- L10 PdAu (P4/mmm): LDA alloy formation energy referenced to the Fm3̄m phases of palladium and gold -59.61 meV/atom